DFT results

Q: What does r2SCAN+rVV10//rev-vdW-DF2 give for Mo(N(CH3)2)4 adsorbed on Mo(110) precovered with 5.7 CH3 per nm² (1.75 nm² cell) (remark: the same calculation in rev-vdW-DF2 missed its lab check on clean surfaces)?
A: The E_ads (negative if bound) is -0.80 eV.

Q: What does r2SCAN+rVV10 give for N2 on Ge(100)-(2×1) bearing an OH–H pair on every dimer in the same-side (non-alternating) arrangement along the row (coverage 0.78 per nm², intact) (remark: not checked against measurements)?
A: The adsorption energy E_ads (negative = exothermic) is -0.15 eV.

Q: What does rev-vdW-DF2 give for TiI4/H-covered γ-TiAl(110) (Al-terminated, 8.8 H/nm²) (1.37 nm² cell) (remark: this method missed its lab check on clean surfaces)?
A: The E_ads (negative if bound) is -2.63 eV.

Q: What does optB88-vdW//rev-vdW-DF2 give for H2 on Si-terminated tetragonal WSi2(112) with 14.5 preadsorbed Si atoms/nm² (1.24 nm² cell) (remark: the same calculation in rev-vdW-DF2 missed its lab check on clean surfaces; the surface itself rearranges; the layer rearranges into a lower form than its reference; an adsorbed state may be short-lived; the search may have missed a lower arrangement of the layer)?
A: The E_ads (negative if bound) is -0.27 eV and the change in adsorption energy relative to the clean surface (positive = weaker binding) is -0.19 eV.

Task: estimate the RPBE-D3//r2SCAN+rVV10 result for HBr adsorbed on bare amorphous HfO2 (coverage 0.84 per nm², intact) (remark: not checked against measurements; one small patch, and a learned potential made the glass; at best metastable, as a reacted form is lower in r2SCAN+rVV10).
Answer: adsorption energy E_ads (negative = exothermic) -0.45 eV

Task: estimate the rev-vdW-DF2//r2SCAN+rVV10 result for W(CO)6 adsorbed on hydroxylated β-Ga2O3(010), with 5.8 terminal OH and 5.8 bridging OH per nm² (coverage 0.73 per nm², intact) (remark: not checked against measurements).
Answer: adsorption energy E_ads (negative = exothermic) -0.53 eV

Task: estimate the optB88-vdW//rev-vdW-DF2 result for adsorbed SiH2Cl2 on Si-terminated NiSi2(111) carrying 8.7 pre-adsorbed Cl per nm² (1.15 nm² cell) (remark: the same calculation in rev-vdW-DF2 missed its lab check on clean surfaces; the surface itself rearranges).
Answer: E_ads (negative if bound) -0.37 eV and change in adsorption energy relative to the clean surface (positive = weaker binding) 0.08 eV

Task: estimate the optB88-vdW//rev-vdW-DF2 result for H2 adsorbed on Ru(0001) precovered with 1.9 cod per nm² (1.59 nm² cell, cod: 1,5-cyclooctadiene) (remark: the same calculation in rev-vdW-DF2 missed its lab check on clean surfaces; an adsorbed state may be short-lived; only a state on top of the layer, and a chemisorbed one may have been missed).
Answer: E_ads (negative if bound) 0.09 eV

Task: estimate the RPBE//rev-vdW-DF2 result for adsorbed SiH3Cl on Si-terminated CoSi2(111) carrying 9.9 pre-adsorbed Cl per nm² (1.12 nm² cell) (remark: the same calculation in rev-vdW-DF2 missed its lab check on clean surfaces; the surface itself rearranges; the layer has a lower arrangement that the search missed; may include a further rebuilding of the surface).
Answer: E_ads (negative if bound) 0.13 eV and change in adsorption energy relative to the clean surface (positive = weaker binding) -0.01 eV

Task: estimate the optB88-vdW//rev-vdW-DF2 result for HF adsorbed on Ru/Si-terminated CsCl-type RuSi(110) precovered with 12.3 F per nm² (0.97 nm² cell) (remark: the same calculation in rev-vdW-DF2 missed its lab check on clean surfaces; the surface itself rearranges; the layer rearranges into a lower form than its reference; the layer has a lower arrangement that the search missed; may include a further rebuilding of the surface).
Answer: E_ads (negative if bound) -0.28 eV and change in adsorption energy relative to the clean surface (positive = weaker binding) -0.08 eV

Task: estimate the RPBE//rev-vdW-DF2 result for Al(CH3)3 adsorbed on the F-precovered (9.8 nm⁻²), Al/Ir-terminated IrAl(110) surface (1.02 nm² cell) (remark: the same calculation in rev-vdW-DF2 missed its lab check on clean surfaces; the surface itself rearranges; the layer rearranges into a higher form than its reference, and a lower one may exist; an adsorbed state may be short-lived; it may split as it lands; the layer has a lower arrangement that the search missed; the search may have missed a lower arrangement of the layer; may include a further rebuilding of the surface).
Answer: E_ads (negative if bound) -0.92 eV

Task: estimate the r2SCAN+rVV10 result for N2H4 adsorbed at the bare (110) facet of InP (coverage 0.68 per nm², intact) (remark: this method missed its lab check).
Answer: adsorption energy E_ads (negative = exothermic) -1.37 eV

Task: estimate the rev-vdW-DF2 result for SiCl4 adsorbed on Rh(100) (remark: this method missed its lab check).
Answer: E_ads (negative if bound) -0.62 eV and formation energy referenced to gas-phase HCl, SiH4 and H2 -3.77 eV

Q: What does rev-vdW-DF2//r2SCAN+rVV10 give for NF3 adsorbate on a substrate-free WS2 monolayer (coverage 0.72 per nm², intact) (remark: not checked against measurements)?
A: The adsorption energy E_ads (negative = exothermic) is -0.15 eV.

Q: What does RPBE-D3//r2SCAN+rVV10 give for aniline adsorbed on chlorinated α-Al2O3(0001), with 5.1 terminal Cl and 5.1 bridging OH per nm² (coverage 0.73 per nm², intact) (remark: not checked against measurements; distant slab atoms move, so it may depend on the cell's size; at best metastable, as a reacted form is lower in r2SCAN+rVV10)?
A: The adsorption energy E_ads (negative = exothermic) is -0.74 eV.

Task: estimate the HSE06-D3//r2SCAN+rVV10 result for ZnEt2 adsorbed on a free monolayer of MoSe2 (coverage 0.66 per nm², intact) (remark: not checked against measurements).
Answer: adsorption energy E_ads (negative = exothermic) -0.76 eV

Q: What does rev-vdW-DF2 give for Si2Cl6 adsorbed on Co/Si-terminated CoSi(100) precovered with 0.6 iPr-dad per nm² (1.56 nm² cell, iPr-dad: 1,4-diisopropyl-1,4-diazabutadiene) (remark: this method missed its lab check on clean surfaces; an adsorbed state may be short-lived)?
A: The E_ads (negative if bound) is -1.61 eV.

Q: What does RPBE-D3//r2SCAN+rVV10 give for MoCl5 adsorbed on a free monolayer of MoS2, with one top S in 16 missing (coverage 0.72 per nm², intact) (remark: not checked against measurements; the gap nearly closes, so it's sensitive to the cell and method; at best metastable, as a reacted form is lower in r2SCAN+rVV10)?
A: The adsorption energy E_ads (negative = exothermic) is -0.72 eV.

Q: What does RPBE give for OH adsorbed on bare Nb(110) (coverage 0.81 per nm², intact) (remark: the same calculation in r2SCAN+rVV10 missed its lab check)?
A: The adsorption energy E_ads (negative = exothermic) is -4.47 eV.

Task: estimate the rev-vdW-DF2 result for SiH3Cl adsorbed on Si-terminated tetragonal MoSi2(112) precovered with 3.6 (Cp) per nm² (1.65 nm² cell) (remark: this method missed its lab check on clean surfaces; the search may have missed a lower arrangement of the layer).
Answer: E_ads (negative if bound) -0.29 eV

Q: What does rev-vdW-DF2 give for HN(CH3)2 adsorbed on Al-terminated NiAl(100) (remark: this method missed its lab check)?
A: The E_ads (negative if bound) is -1.41 eV and the formation energy referenced to gas-phase CH4, NH3 and H2 is 0.48 eV.

Q: What does RPBE-D3//r2SCAN+rVV10 give for RuCp2 adsorbed on GaAs(100)-(2×2), ending in As-S pairs (coverage 0.78 per nm², intact) (remark: not checked against measurements)?
A: The adsorption energy E_ads (negative = exothermic) is -0.64 eV.

Q: What does optB88-vdW//rev-vdW-DF2 give for atomic chlorine adsorbed on the Si-terminated (10-12) surface of TaSi2 with 6.5 preadsorbed iodine atoms per nm² (1.53 nm² cell) (remark: the same calculation in rev-vdW-DF2 missed its lab check on clean surfaces; the surface itself rearranges; the search may have missed a lower arrangement of the layer)?
A: The E_ads (negative if bound) is -2.75 eV and the change in adsorption energy relative to the clean surface (positive = weaker binding) is 0.82 eV.

Task: estimate the vdW-DF2 result for SiH2Cl2 adsorbed on the clean Re(0001) surface (coverage 0.95 per nm², intact) (remark: the same calculation in r2SCAN+rVV10 missed its lab check; partly dissociated, with a bond stretched by over 18%; at best metastable, as a reacted form is lower in r2SCAN+rVV10).
Answer: adsorption energy E_ads (negative = exothermic) -1.32 eV